α-cristobalite SiO2(101) with 4.9 single silanols per nm², reaction O-SiMe3* + BCl3 → O-BCl2* + SiMe3Cl (inhibitor's displacement; following O-H* + SiMe3(NMe2) → O-SiMe3* + HNMe2; the grafted Si is bonded to one O of the surface), 1.63 nm² cell / transition-state theory on rev-vdW-DF2//r2SCAN+rVV10 (remark: not checked against measurements) / log10 of the rate constant of crossing the barrier in s⁻¹ (from the adsorbed state, 300 °C) -4.8 / log10 of the rate constant of crossing the barrier in s⁻¹ (from the adsorbed state, 400 °C) -2.4
beta-silicon nitride [P63/m], B–H defect pair (B(Si)–H(i)), charge -1, spin 1/2, about C1 symmetry, nucleus: H with 3 N at 2.35 to 2.50 Å and 2 Si at 2.57 to 2.63 Å, part of the defect and with the most spin / PBEsol on HSE06 geometries (remark: this charge is never the stable one) / isotropic ¹H hyperfine coupling a 1224 MHz / axial ¹H hyperfine coupling b (A∥ = a + 2b) -1.06 MHz / net spin on the atom (in its Voronoi cell) 0.747 electrons
transition state for the gas-phase abstraction reaction Al(C2H5)3 + CH3 → Al(C2H4)(C2H5)2 + CH4, via the spin-doublet route / ωB97X-D3(BJ) / C-H distance (breaking bond) 1.29 Å / C-H Mayer bond order (breaking bond) 0.58 / C-H distance (forming bond) 1.44 Å / C-H Mayer bond order (forming bond) 0.43
Ru–La pair (neutral atoms, isolated), lowest electronic state found, unrestricted calculation / scalar-relativistic r2SCAN / net number of unpaired spins (1.5 Å apart) 1 / net number of unpaired spins (1.6 Å apart) 1 / net number of unpaired spins (1.8 Å apart) 1 / net number of unpaired spins (2 Å apart) 1